First-principles data

compound, symmetry, method, mean Bader charge on titanium atoms [e], mean Bader charge on fluorine atoms [e]
triclinic TiF4 (titanium tetrafluoride), "P-1, no. 2", r2SCAN+rVV10, 2.50, -0.62